TaMoN2 (P-6) by PBE → crystallographic density D_x 11.27 g/cm^3, mean NN distance 2.072 Å, lattice parameter a 5.190 Å, c-axis lattice parameter 5.777 Å, mean Mo-site bond distance (CN = 6) 2.155 Å
HfTaAl2 (P3m1) by PBE → crystallographic density D_x 9.292 g/cm^3, mean NN distance 2.869 Å, lattice parameter a 3.004 Å, c-axis lattice parameter 28.36 Å, mean Hf-site bond distance (CN = 12) 3.054 Å
niobium diarsenide (Pa-3) by PBE → crystallographic density D_x 6.230 g/cm^3, mean NN distance 2.600 Å, lattice parameter a 6.373 Å, shortest interatomic distance involving Nb 2.660 Å; vs lab value: NbAs2 (monoclinic, C2/m): density = 7.41 g/cm³
HgS2 (Pa-3) by PBE → crystallographic density D_x 6.276 g/cm^3, mean NN distance 2.306 Å, lattice parameter a 6.543 Å, mean Hg-site bond distance (CN = 6) 2.807 Å